{"formula": "CaS(100) (Fm-3m) with a SmSF(001) (P4/nmm) overlayer", "xc": "r2SCAN+rVV10", "work of separation [J/m^2]": 1.24, "shortest interfacial contact distance [Å]": 2.66, "interfacial dipole energy [eV]": 1.94}